According to r2SCAN meta-GGA, the (001) surface of Zr8C2N [C2/m] (ending in Zr4C over N) has a work function of 4.10 eV.

At the HSE06 hybrid DFT level, Ca on the Ag site in ScAgCaS3 [P2_1/m, #11] shows a transition level above valence band (+1/0) of 1.54 eV and a transition level below conduction band (+1/0) of 0.02 eV.